DFT results

1. the reaction HCOOH* → CHOH* + O* on Ir(111) precovered with 1.9 (Cp) per nm², 1.61 nm² cell: harmonic transition-state theory on optB88-vdW//rev-vdW-DF2 (remark: the same calculation in rev-vdW-DF2 missed its lab check on clean surfaces' barriers; the layer has a lower arrangement that the search missed) log10 of the forward rate constant in s⁻¹ at 200 °C 3.7, log10 of the forward rate constant in s⁻¹ at 300 °C 5.1, log10 of the forward rate constant in s⁻¹ at 400 °C 6.1, common logarithm of the rate constant of the back reaction in s⁻¹ per site, at 300 °C and unit coverages 7.0